rev-vdW-DF2 predicts that Al(CH3) on Mo(111) (1.2 nm² cell) has a mean atoms-in-molecules (Bader) net charge per adsorbate at 10.0 per square nanometre of 0.39 e, a work function at an adsorbate density of 10.8 nm⁻² of 3.96 eV and a mean atoms-in-molecules (Bader) net charge per adsorbate at 10.8 per square nanometre of 0.42 e.

rev-vdW-DF2 predicts that an adlayer of CO on Al-terminated Al3Ta(110) (1.4 nm² cell) has a mean atoms-in-molecules (Bader) net charge per adsorbate at 12.9 per square nanometre of -0.60 e.

rev-vdW-DF2 gives an adlayer of atomic H on Al/Sc-terminated Al3Sc(111) (1.16 nm² cell) a mean atoms-in-molecules (Bader) net charge per adsorbate at 23.2 per square nanometre of -0.76 e.

rev-vdW-DF2 gives the NH adlayer on the Si-terminated CoSi2(111) surface (1.12 nm² cell) (remark: the surface itself rearranges) a mean atoms-in-molecules (Bader) net charge per adsorbate at 11.7 per square nanometre of -1.35 e, a work function at an adsorbate density of 15.2 nm⁻² of 4.07 eV and a mean atoms-in-molecules (Bader) net charge per adsorbate at 15.2 per square nanometre of -1.39 e.